Computed values

Task: estimate the DFT (LDA) result for LaAlO3 [Imma].
Answer: hole eff. mass (directional harmonic avg.) 1.559 m0

Q: What does DFT (r2SCAN) give for LiBiSe2 [P4mm, #99]?
A: The hole eff. mass (directional harmonic avg.) is 0.149 m0.

Q: What does DFT (PBEsol) give for HfSnO4 [Cmmm, #65] (under uniaxial strain of +1% in the [010] direction)?
A: The hole eff. mass (directional harmonic avg.) is 1.683 m0, the energy difference ΔE with respect to the unstrained lattice is 1.409 meV per atom and the σ_uniaxial (tensile > 0) is 3.975 GPa.

Q: What does DFT (LDA) give for Cs2Ge2Cl3Br3 [Cm, #8] (applied [001]–[010] shear of +2.25%) (remark: doubtful: the gap is so narrow that the bands may be inverted)?
A: The hole eff. mass (directional harmonic avg.) is 0.029 m0.

Task: estimate the DFT (PBE) result for Ca3SbPO8 [R3m, #160] (remark: doubtful).
Answer: hole eff. mass (directional harmonic avg.) 3.284 m0

Task: estimate the DFT (LDA) result for La2Y2Lu2O9 [P3m1, #156] (remark: doubtful).
Answer: hole eff. mass (directional harmonic avg.) 5.303 m0

Q: What does DFT (PBEsol) give for AlBiO4 [P3221, #154] (remark: doubtful)?
A: The hole eff. mass (directional harmonic avg.) is 7.405 m0.

Q: What does DFT (LDA) give for Y2ScInN4 [Cm] (-1.5% uniaxial strain along [100])?
A: The hole eff. mass (directional harmonic avg.) is 0.588 m0.

Task: estimate the DFT (PBEsol) result for orthorhombic tridymite (SiO2) [C2221] (+3% uniaxial strain along [010]).
Answer: hole eff. mass (directional harmonic avg.) 4.308 m0, energy difference ΔE with respect to the unstrained lattice 2.546 meV per atom and σ_uniaxial (tensile > 0) 2.050 GPa

Q: What does DFT (PBE) give for a sheet of ZrTi3S8 (remark: doubtful: the gap is so narrow that the bands may be inverted)?
A: The hole eff. mass (directional harmonic avg.) is 0.163 m0.

Task: estimate the DFT (PBEsol) result for SnTiSi2O8 [Cmmm, #65].
Answer: hole eff. mass (directional harmonic avg.) 1.521 m0

Q: What does DFT (PBEsol) give for GeHf2N4 [Pm, #6] (remark: doubtful)?
A: The hole eff. mass (directional harmonic avg.) is 2.173 m0.